Formula & Symmetry & Functional & Result \\
\hline
RuNaO₂ & C2/m & r2SCAN & calculated energy gap for the semiconducting spin direction 2.00 eV \\
Cd₃Na₂Si₃O₁₀ & C2/c & r2SCAN & first-neighbor distance r(Si–O) 1.61 Å; first-neighbor distance r(Cd–O) 2.22 Å; first-neighbor distance r(Na–O) 2.32 Å \\